Computed values

BEEF-vdW predicts that tetragonal CoRu₅Ta₂ (P4/mmm, no. 123) (remark: doubtful: it includes the strain energy of another functional's geometry) has an E_f of -0.2 eV per atom.
revTPSS predicts that trigonal AlFe₂ (P3̄m1, no. 164) (remark: doubtful: it includes the strain energy of another functional's geometry) has an E_f of -0.2 eV per atom.